DFT results

Within B2GP-PLYP-D3(BJ)//ωB97X-D3(BJ), electron-impact cracking of CF₂ClBr gas to CF₂Cl⁺ + Br + 2e⁻ (remark: this method's mean absolute error is over its lab check's limit) is found to have a thermochemical reaction threshold ΔE(0 K) of 11.16 eV.
the gas-phase dissociative ionization e⁻ + AuMe(PF3) → AuMe + PF3⁺ + 2 e⁻ was studied in B2GP-PLYP-D3(BJ)//ωB97X-D3(BJ) (remark: not checked against measurements), where its thermochemical reaction threshold ΔE(0 K) equals 12.75 eV.
the gas-phase ion-pair formation e⁻ + Htriaz → (CH3)2CHNHNNC(CH3)2⁺ + H⁻ + e⁻ (parent molecule: 1,3-diisopropyltriazene) was studied in B2GP-PLYP-D3(BJ)//ωB97X-D3(BJ) (remark: not checked against measurements), where its thermochemical reaction threshold ΔE(0 K) equals 8.69 eV.
dissociative electron attachment to gas-phase SiCl₃Br yielding SiCl₃⁻ + Br was studied in r²SCAN-D4//ωB97X-D3(BJ) (remark: not checked against measurements), where its thermochemical reaction threshold ΔE(0 K) equals 1.12 eV.
the electron-induced loss of a singly charged fluorine cation from gas-phase ZrHF leaving neutral ZrH and 2 free electrons was studied in PBE0-D3(BJ)//ωB97X-D3(BJ) (remark: not checked against measurements; a ground state's spin is unsure), where its thermochemical reaction threshold ΔE(0 K) equals 24.03 eV.
the reaction Ga(GeH₃)Cl₂(g) + e⁻ → GaCl₂⁺(g) + GeH₃(g) + 2e⁻ was studied in ωB97M-V//ωB97X-D3(BJ) (remark: not checked against measurements), where its thermochemical reaction threshold ΔE(0 K) equals 10.91 eV.
the gas-phase dissociative ionization e⁻ + Zn(OH)(dmap) → Zn(OH) + dmap⁺ (rearranged) + 2 e⁻ (dmap: 1-dimethylamino-2-propoxo) was studied in B2GP-PLYP-D3(BJ)//ωB97X-D3(BJ) (remark: not checked against measurements), where its thermochemical reaction threshold ΔE(0 K) equals 9.03 eV.
Within CCSD(T)//ωB97X-D3(BJ), the gas-phase ion-pair formation e⁻ + GaHMe → GaH⁺ + CH3⁻ + e⁻ (remark: not checked against measurements) is found to have a thermochemical reaction threshold ΔE(0 K) of 9.86 eV.
Within B2GP-PLYP-D3(BJ)//ωB97X-D3(BJ), the gas-phase dissociative ionization e⁻ + TiCl3(NH3) → TiCl3 + NH3⁺ + 2 e⁻ (remark: not checked against measurements) is found to have a thermochemical reaction threshold ΔE(0 K) of 11.33 eV.
the gas-phase dissociative electron attachment e⁻ + Pt(MeCp)Me → PtMe⁻ + MeCp was studied in B2GP-PLYP-D3(BJ)//ωB97X-D3(BJ) (remark: not checked against measurements; a ground state's spin is unsure), where its thermochemical reaction threshold ΔE(0 K) equals 1.15 eV.
Within ωB97M-V//ωB97X-D3(BJ), the electron-induced ion-pair dissociation of gaseous CoBr(CO)₃ into CO⁺ and CoBr(CO)₂⁻ (remark: not checked against measurements; a ground state's spin is unsure; spin-contaminated) is found to have a thermochemical reaction threshold ΔE(0 K) of 13.47 eV.
Within CCSD(T)//ωB97X-D3(BJ), dissociative electron ionisation of isolated RuCl(CO)₃ (products: RuCl(CO)₂, CO⁺, 2 e⁻) (remark: not checked against measurements) is found to have a thermochemical reaction threshold ΔE(0 K) of 15.16 eV.
electron-impact cracking of CHClBr₂ gas to CHClBr⁺ + Br + 2e⁻ was studied in PBE0-D3(BJ)//ωB97X-D3(BJ), where its thermochemical reaction threshold ΔE(0 K) equals 10.67 eV.
electron-impact ionization of [LiF]2(g) with fragmentation (ion: LiF⁺, neutral: LiF, outgoing electrons: 2) was studied in r²SCAN-D4//ωB97X-D3(BJ) (remark: not checked against measurements), where its thermochemical reaction threshold ΔE(0 K) equals 13.48 eV.
electron-impact cracking of FeO₂ gas to FeO⁺ + O + 2e⁻ was studied in B2GP-PLYP-D3(BJ)//ωB97X-D3(BJ) (remark: not checked against measurements; a ground state's spin is unsure), where its thermochemical reaction threshold ΔE(0 K) equals 12.15 eV.
Within B2GP-PLYP-D3(BJ)//ωB97X-D3(BJ), the Hf(OH) + O⁻ channel of DEA to gaseous HfO(OH) (remark: not checked against measurements) is found to have a thermochemical reaction threshold ΔE(0 K) of 6.12 eV.
Within ωB97M-V//ωB97X-D3(BJ), the gas-phase dissociative ionization e⁻ + ZnEt(OiPr) → ZnEt⁺ + OiPr + 2 e⁻ (remark: not checked against measurements) is found to have a thermochemical reaction threshold ΔE(0 K) of 10.72 eV.
the gas-phase dissociative ionization e⁻ + Zr(OEt)3 → Zr(OEt)2 + OEt⁺ (rearranged) + 2 e⁻ was studied in ωB97M-V//ωB97X-D3(BJ) (remark: not checked against measurements; a ground state's spin is unsure; spin-contaminated), where its thermochemical reaction threshold ΔE(0 K) equals 11.36 eV.
the gas-phase dissociative ionization e⁻ + YCl2(SMe) → YCl2 + SMe⁺ + 2 e⁻ was studied in B2GP-PLYP-D3(BJ)//ωB97X-D3(BJ) (remark: not checked against measurements), where its thermochemical reaction threshold ΔE(0 K) equals 12.85 eV.
the SO + H⁻ channel of DEA to gaseous S(O)H was studied in B2GP-PLYP-D3(BJ)//ωB97X-D3(BJ) (remark: not checked against measurements), where its thermochemical reaction threshold ΔE(0 K) equals 1.83 eV.
Within PBE0-D3(BJ)//ωB97X-D3(BJ), the gas-phase ion-pair formation e⁻ + MoMeCl5 → MoMeCl4⁺ (rearranged) + Cl⁻ + e⁻ (remark: not checked against measurements) is found to have a thermochemical reaction threshold ΔE(0 K) of 5.79 eV.
the gas-phase dissociative electron attachment e⁻ + GaH2(OtBu) → GaH(OtBu)⁻ + H was studied in ωB97M-V//ωB97X-D3(BJ) (remark: not checked against measurements), where its thermochemical reaction threshold ΔE(0 K) equals 1.77 eV.
the electron-induced loss of a singly charged fluorine cation from gas-phase WHF₄ leaving neutral WHF₃ and 2 free electrons was studied in B2GP-PLYP-D3(BJ)//ωB97X-D3(BJ) (remark: not checked against measurements), where its thermochemical reaction threshold ΔE(0 K) equals 22.30 eV.
dissociative electron attachment to gas-phase SnI₃ yielding SnI₂⁻ + I was studied in CCSD(T)//ωB97X-D3(BJ) (remark: not checked against measurements), where its thermochemical reaction threshold ΔE(0 K) equals -0.96 eV.
the formation of the loosely bound complex InH₂(NH₃)⁻ and a free H atom by DEA to InH₃(NH₃) in the gas phase was studied in CCSD(T)//ωB97X-D3(BJ) (remark: not checked against measurements), where its thermochemical reaction threshold ΔE(0 K) equals 2.12 eV.
Within PBE0-D3(BJ)//ωB97X-D3(BJ), the gas-phase dissociative electron attachment e⁻ + Bi(NH2) → Bi⁻ + NH2 (remark: not checked against measurements) is found to have a thermochemical reaction threshold ΔE(0 K) of 0.92 eV.
Within PBE0-D3(BJ)//ωB97X-D3(BJ), the SiCl₂I + Cl⁻ channel of DEA to gaseous SiCl₃I (remark: not checked against measurements) is found to have a thermochemical reaction threshold ΔE(0 K) of 0.90 eV.
the gas-phase ion-pair formation e⁻ + GeCl(OH)3 → GeCl(OH)2⁺ + OH⁻ + e⁻ was studied in CCSD(T)//ωB97X-D3(BJ) (remark: not checked against measurements), where its thermochemical reaction threshold ΔE(0 K) equals 10.62 eV.
the gas-phase dissociative electron attachment e⁻ + ReO2(OH) → ReO(OH)⁻ + O was studied in PBE0-D3(BJ)//ωB97X-D3(BJ) (remark: not checked against measurements), where its thermochemical reaction threshold ΔE(0 K) equals 5.19 eV.
Within PBE0-D3(BJ)//ωB97X-D3(BJ), the gas-phase dissociative ionization e⁻ + GeMe3(OtBu) → GeMe3⁺ + OtBu + 2 e⁻ (remark: not checked against measurements) is found to have a thermochemical reaction threshold ΔE(0 K) of 10.09 eV.
the electron-induced loss of a singly charged fluorine cation from gas-phase IF₂ leaving neutral IF and 2 free electrons was studied in B2GP-PLYP-D3(BJ)//ωB97X-D3(BJ) (remark: not checked against measurements), where its thermochemical reaction threshold ΔE(0 K) equals 19.43 eV.
Within PBE0-D3(BJ)//ωB97X-D3(BJ), the gas-phase dissociative ionization e⁻ + RhCp(CO)(NCMe) → RhCp(CO) + MeCN⁺ + 2 e⁻ (NCMe: acetonitrile) (remark: not checked against measurements; a ground state's spin is unsure) is found to have a thermochemical reaction threshold ΔE(0 K) of 13.19 eV.